Simulation summary

## Ir5Pt3 [P4/mmm]
LDA results
density of states within about 0.2 eV of the Fermi level: 1.243 states/eV per atom

## In2Al3N2Sb3 [R3m, rhombohedral]
HSE results
density of states within about 0.2 eV of the Fermi level: 0.171 states/eV per atom

## Sc4As3Se [Cmmm, orthorhombic]
HSE results
density of states within about 0.2 eV of the Fermi level: 0.218 states/eV per atom
shear modulus (Hill average): 64.35 GPa
Young's modulus (Hill average): 156.8 GPa
Poisson's ratio (Hill average): 0.218
longitudinal speed of sound in a polycrystal: 6.014 km/s
transverse speed of sound in a polycrystal: 3.611 km/s

## Co2HfSi2 [I4/mmm, tetragonal], +1.5% biaxial strain in the (100) plane, other dimensions held
GGA-PBEsol results
density of states within about 0.2 eV of the Fermi level: 0.523 states/eV per atom
energy relative to the unstrained cell: 8.429 meV/atom
mean in-plane stress, positive in tension: 6.704 GPa

## CaSc2Au3 [P4/mmm]
r²SCAN results
density of states within about 0.2 eV of the Fermi level: 0.646 states/eV per atom
Drude plasma energy (mean over directions): 5.014 eV
Drude plasma energy (in the basal plane): 5.732 eV
Drude plasma energy (along c): 3.119 eV
resistivity times mean free path, ρλ (mean over directions): 12.17 10⁻¹⁶ Ω m²
resistivity times mean free path, ρλ (in the basal plane): 9.953 10⁻¹⁶ Ω m²

## ordered LaAl0.5Ga0.5 [Amm2, orthorhombic]
HSE results
density of states within about 0.2 eV of the Fermi level: 0.596 states/eV per atom
mean Fermi velocity: 2.534 10⁵ m/s

## Ti3VC2N2 [Cmmm, orthorhombic]
GGA-PBEsol results
density of states within about 0.2 eV of the Fermi level: 0.439 states/eV per atom
shear modulus (Hill average): 214.8 GPa
Young's modulus (Hill average): 519.9 GPa
Poisson's ratio (Hill average): 0.210
longitudinal speed of sound in a polycrystal: 10.31 km/s
transverse speed of sound in a polycrystal: 6.244 km/s

## MnTaGaC [P-3m1, trigonal]
PBEsol+SOC results
density of states within about 0.2 eV of the Fermi level: 0.388 states/eV per atom
largest spin moment on one atom: 2.301 μB
largest orbital moment on one atom, in size: 0.015 μB

## MoO2I2 [C2/c], at 4 GPa
rVV10 results
density of states within about 0.2 eV of the Fermi level: 0.193 states/eV per atom

## NbSnSSe3 [P3m1, trigonal]
r2SCAN+rVV10 results
density of states within about 0.2 eV of the Fermi level: 0.412 states/eV per atom

## In3NAs2 [P3m1], -3% uniaxial strain along [0001]
r²SCAN results
density of states within about 0.2 eV of the Fermi level: 0.086 states/eV per atom
energy relative to the unstrained cell: 7.403 meV/atom
uniaxial stress, positive in tension: -3.341 GPa

## MoSi2-type Au2Al
HSE12 results
density of states within about 0.2 eV of the Fermi level: 0.199 states/eV per atom
mean Fermi velocity: 13.56 10⁵ m/s

## Se [C2/m], at 1 GPa
LDA results
density of states within about 0.2 eV of the Fermi level: 0.572 states/eV per atom
mean Fermi velocity: 6.301 10⁵ m/s

## La2Au3Sb [Pmm2]
HSE results
density of states within about 0.2 eV of the Fermi level: 0.362 states/eV per atom

## TaZnAl [P4/nmm, tetragonal]
HSE results
density of states within about 0.2 eV of the Fermi level: 0.352 states/eV per atom

## WRuCoPt [Pmmm], on the lattice of WRuCoNi
HSE results
density of states within about 0.2 eV of the Fermi level: 0.420 states/eV per atom
spin polarisation near the Fermi level: 30.56 %
largest spin moment on one atom: 1.853 μB

## Ti3Mn [Immm], at 3 GPa
BEEF-vdW results
density of states within about 0.2 eV of the Fermi level: 0.965 states/eV per atom
mean Fermi velocity: 2.670 10⁵ m/s

## ordered PdGe0.5Si0.5 [Fm-3m, cubic]
MS2 results
density of states within about 0.2 eV of the Fermi level: 0.374 states/eV per atom
mean Fermi velocity: 8.643 10⁵ m/s

## MoGeAs [P3212, trigonal]
LDA results
density of states within about 0.2 eV of the Fermi level: 0.692 states/eV per atom

## MgHf2Pd3 [P4/mmm, tetragonal]
HSE results
density of states within about 0.2 eV of the Fermi level: 0.486 states/eV per atom

## FeNiCu2 [P4mm]
HSE results
density of states within about 0.2 eV of the Fermi level: 0.330 states/eV per atom
spin polarisation near the Fermi level: -39.30 %
largest spin moment on one atom: 3.255 μB

## Ni2Ga2Pb [P-3m1, trigonal]
GGA-PBEsol results
density of states within about 0.2 eV of the Fermi level: 0.287 states/eV per atom
shear modulus (Hill average): 29.06 GPa
Young's modulus (Hill average): 80.09 GPa
elastic constant C11: 133.8 GPa
elastic constant C12: 95.22 GPa
elastic constant C13: 77.57 GPa

## TiNbCN [P4/mmm, tetragonal], on the lattice of ZrNbCN
LDA results
density of states within about 0.2 eV of the Fermi level: 0.427 states/eV per atom
mean Fermi velocity: 6.594 10⁵ m/s

## IrO2 [P42/mnm], -2% uniaxial strain along [100]
revTPSS results
density of states within about 0.2 eV of the Fermi level: 0.500 states/eV per atom
energy relative to the unstrained cell: 1.154 meV/atom
uniaxial stress, positive in tension: -1.583 GPa

## MnRh2Al [Fm-3m, cubic]
r²SCAN results
density of states within about 0.2 eV of the Fermi level: 0.588 states/eV per atom
mean Fermi velocity: 3.131 10⁵ m/s
spin polarisation near the Fermi level: 61.57 %
largest spin moment on one atom: 3.836 μB

## YB2C2 [I4/mcm, tetragonal]
rev-vdW-DF2 results
density of states within about 0.2 eV of the Fermi level: 0.169 states/eV per atom

## ScAu4Sn [P6/mmm, hexagonal]
GGA-PBEsol results
density of states within about 0.2 eV of the Fermi level: 0.405 states/eV per atom
shear modulus (Hill average): 13.34 GPa
Young's modulus (Hill average): 38.57 GPa
elastic constant C11: 164.8 GPa
elastic constant C12: 150.9 GPa
elastic constant C13: 84.77 GPa

## CaLaSi2 [Pmc21]
r2SCAN+SOC results
density of states within about 0.2 eV of the Fermi level: 0.665 states/eV per atom

## RuPt5 [C2/m, monoclinic]
r²SCAN results
density of states within about 0.2 eV of the Fermi level: 1.365 states/eV per atom

## Cu3Rh2Pt [P3m1], on the lattice of Ru3Rh2Pt
vdW-DF-C09 results
density of states within about 0.2 eV of the Fermi level: 1.263 states/eV per atom
largest spin moment on one atom: 0.003 μB

## Ba2RuCuN [P4/mmm, tetragonal]
HSEsol results
density of states within about 0.2 eV of the Fermi level: 0.341 states/eV per atom

## Ta4Zr2C3 [P31m, trigonal]
TM results
density of states within about 0.2 eV of the Fermi level: 0.760 states/eV per atom